Q: What does DFT-r2SCAN give for an O atom (bonded to 2 In and 1 Zn; 3.98 Å from the defect) at an O vacancy holding one H (charge +1; as H on metal; the missing O was bonded to 2 In, 1 Ga and 1 Zn; nearest metals Ga at 2.0 Å, In at 2.0 Å, In at 2.5 Å, Zn at 2.8 Å and Zn at 3.5 Å) in amorphous InGaZnO4 of low density (4.75 g/cm³) (remark: not checked against measurements; a learned potential made the glass; without the cell's charged background, about 0.2 eV higher per unit of positive charge; with the core hole its sign may differ)?
A: The initial-state O 1s binding-energy shift (relative to its element's mean in the defect-free film) is 0.20 eV and the initial-state O 1s binding-energy shift (relative to the same atom without the defect) is 0.24 eV.